* KCuS (P-6m2): DFT-PBEsol bulk modulus B_0 48 GPa
* TaTiMoS6 (P3m1): rVV10 bulk modulus B_0 53 GPa
* Na4Zr2Se3S3 (Cm): PET-OMat-S+D3(BJ) (machine-learned potential) bulk modulus B_0 40 GPa
* GaAuS2 (#9): PET-OMAD-S (machine-learned potential) bulk modulus B_0 32 GPa